DFT-r2SCAN gives MoIrRu3Ni3 (space group P-4m2) a density of states within about 0.2 eV of the Fermi energy of 1.099 states/eV per atom, a modulus of rigidity (Hill average) of 129.7 GPa, a Young's modulus E in the Hill approximation of 338.7 GPa, a C11 of 397.3 GPa, a C12 of 246.7 GPa and a C13 of 222.0 GPa. DFT-PBEsol gives monoclinic Hf₄Pt₃Co (space group Pm, #6) a density of states within about 0.2 eV of the Fermi energy of 0.562 states/eV per atom, a modulus of rigidity (Hill average) of 51.46 GPa, a Young's modulus E in the Hill approximation of 141.3 GPa, an isotropic Poisson ratio (VRH) of 0.373, a polycrystalline longitudinal elastic wave velocity v_l of 3.988 km s⁻¹ and a S-wave velocity of the polycrystalline material of 1.794 km s⁻¹. HISS gives rhombohedral CoCu₃Al₃ (space group R3m, #160) a density of states within about 0.2 eV of the Fermi energy of 0.211 states/eV per atom, a spin polarization near the Fermi level of -1.57 % and a maximum local spin moment of 1.868 μ_B. BLYP predicts that ZrCuGe (space group P4/nmm) has a density of states within about 0.2 eV of the Fermi energy of 0.429 states/eV per atom. HSE06+D3(BJ) predicts that NbS2 (space group R-3m) (-1% uniaxial strain along [11-20]) has a density of states within about 0.2 eV of the Fermi energy of 0.452 states/eV per atom, a Fermi-surface average of v_F of 5.653 10⁵ m/s, an E_strain of 1.086 meV/atom and a σ_uniaxial (tensile > 0) of -1.870 GPa. rev-vdW-DF2 gives Cr2PdTe6 (space group P-31m) (+1% uniaxial strain along [11-20], other dimensions held) a density of states within about 0.2 eV of the Fermi energy of 0.448 states/eV per atom, a spin polarization near the Fermi level of 34.20 %, a maximum local spin moment of 2.704 μ_B, an E_strain of 0.537 meV/atom and a σ_uniaxial (tensile > 0) of 0.758 GPa. DFT-PBEsol gives tetragonal LaFePdSb₂ (space group P4/nmm, #129) a density of states within about 0.2 eV of the Fermi energy of 0.799 states/eV per atom. DFT-r2SCAN gives rhombohedral Ag₄Al (space group R3̄m, #166) a density of states within about 0.2 eV of the Fermi energy of 0.269 states/eV per atom, a modulus of rigidity (Hill average) of 30.75 GPa, a Young's modulus E in the Hill approximation of 83.98 GPa, a C11 of 149.8 GPa, a C12 of 87.33 GPa and a C13 of 72.80 GPa. DFT-r2SCAN gives NiAuAgIn2 (space group P3m1) a density of states within about 0.2 eV of the Fermi energy of 0.459 states/eV per atom. r2SCAN-L predicts that rhombohedral MgGe₂ (space group R3̄m, #166) has a density of states within about 0.2 eV of the Fermi energy of 0.250 states/eV per atom and a Fermi-surface average of v_F of 7.217 10⁵ m/s. rev-vdW-DF2 gives SnGeS3 (space group P-31m) a density of states within about 0.2 eV of the Fermi energy of 0.455 states/eV per atom. optB88-vdW gives rock salt TiC (space group Fm3̄m, #225) (uniaxial [110] strain of +0.5%) a density of states within about 0.2 eV of the Fermi energy of 0.147 states/eV per atom. DFT-r2SCAN gives tetragonal Au₃BiSe₄ (space group I4̄2m, #121) a density of states within about 0.2 eV of the Fermi energy of 0.601 states/eV per atom. EV93 predicts that monoclinic Ti₃Co₂PtSi₃ (space group Cm, #8) (ε = +3% along [001], all other strain components zero) has a density of states within about 0.2 eV of the Fermi energy of 0.713 states/eV per atom. rev-vdW-DF2 predicts that monoclinic TaNbMoS₆ (space group Cm, #8) (remark: doubtful) has a density of states within about 0.2 eV of the Fermi energy of 0.337 states/eV per atom. DFT-PBEsol predicts that cubic UPd₄Al (space group F4̄3m, #216) (remark: doubtful: a missing or small moment may come from starting with too little spin, or none) has a density of states within about 0.2 eV of the Fermi energy of 2.642 states/eV per atom. DFT-PBEsol predicts that monoclinic AgZnBi (space group C2/m, #12) (+1.2% equibiaxial strain in (010)) has a density of states within about 0.2 eV of the Fermi energy of 0.222 states/eV per atom, an E_strain of 1.587 meV/atom and a mean biaxial stress (tension positive) of 0.982 GPa. HLE17 gives tetragonal CaIn₂Bi (space group P4/mmm, #123) a density of states within about 0.2 eV of the Fermi energy of 0.422 states/eV per atom. WC predicts that cubic Pd₃Sn (space group Fm3̄m, #225) (lattice fixed to that of Cu₃Sn) has a density of states within about 0.2 eV of the Fermi energy of 0.368 states/eV per atom and a Fermi-surface average of v_F of 9.213 10⁵ m/s. OFR2 gives triclinic Zr₃Ti₃N (space group P1, #1) a density of states within about 0.2 eV of the Fermi energy of 0.984 states/eV per atom. TM gives tetragonal RaCr₂Bi₂ (space group I4/mmm, #139) (0.5 GPa) a density of states within about 0.2 eV of the Fermi energy of 0.569 states/eV per atom and a maximum local spin moment of 3.725 μ_B. DFT-PBEsol gives orthorhombic TaW₃Ir₂ (space group Cmmm, #65) (lattice fixed to that of TaW₃Cu₂) a density of states within about 0.2 eV of the Fermi energy of 0.617 states/eV per atom. rev-vdW-DF2 predicts that trigonal Hf₂TaSe₃Te₃ (space group P3m1, #156) has a density of states within about 0.2 eV of the Fermi energy of 0.438 states/eV per atom. rev-vdW-DF2 predicts that monoclinic CrPTe₃ (space group C2/m, #12) (+2% (001) biaxial strain, out-of-plane dimension fixed) has a density of states within about 0.2 eV of the Fermi energy of 0.389 states/eV per atom, a spin polarization near the Fermi level of -3.83 %, a maximum local spin moment of 2.839 μ_B, an E_strain of 7.068 meV/atom and a mean biaxial stress (tension positive) of 1.995 GPa. DFT-r2SCAN predicts that rhombohedral Mg₄Au₃Sn (space group R3̄m, #166) has a density of states within about 0.2 eV of the Fermi energy of 0.280 states/eV per atom. vdW-DF-cx gives orthorhombic Mo₃Rh₄Co (space group Cmm2, #35) a density of states within about 0.2 eV of the Fermi energy of 1.104 states/eV per atom. DFT-r2SCAN predicts that Co4Pt3Mn2 (space group C2/m) (-3.6% biaxial strain in the (001) plane, other dimensions held) has a density of states within about 0.2 eV of the Fermi energy of 0.621 states/eV per atom, a spin polarization near the Fermi level of -45.64 % and a maximum local spin moment of 3.665 μ_B. vdW-DF-C09 predicts that tetragonal Sc₄SbTe₄ (space group I4/m, #87) (lattice fixed to that of Sc₄AsTe₄) has a density of states within about 0.2 eV of the Fermi energy of 0.333 states/eV per atom. DFT-PBEsol gives Ga4AlN2As3 (space group R3m) (at 10 GPa) a density of states within about 0.2 eV of the Fermi energy of 0.094 states/eV per atom. r2SCAN+SOC gives LaFe2CoC (space group P4/mmm) a density of states within about 0.2 eV of the Fermi energy of 0.704 states/eV per atom, a maximum local spin moment of 2.627 μ_B and a maximum on-site orbital magnetic moment (absolute value) of 0.085 μ_B. DFT-PBEsol predicts that trigonal PdCu₄In₃ (space group P3m1, #156) has a density of states within about 0.2 eV of the Fermi energy of 0.382 states/eV per atom. Measurements on CoPt (CuAuI type, P4/mmm) at ambient pressure find an ordered moment of 1.6 μB (for Co, ordered). Measurements on CoPt (phase not stated) at ambient pressure find a Young's modulus of 196.13 GPa (tempered after quenching, partly ordered). DFT-PBEsol predicts that orthorhombic CoPt (space group Pmma, #51) (20 GPa) has a density of states within about 0.2 eV of the Fermi energy of 0.972 states/eV per atom, a Fermi-surface average of v_F of 3.428 10⁵ m/s, a spin polarization near the Fermi level of -53.52 %, a modulus of rigidity (Hill average) of 118.0 GPa, a Young's modulus E in the Hill approximation of 318.0 GPa and a maximum local spin moment of 1.827 μ_B.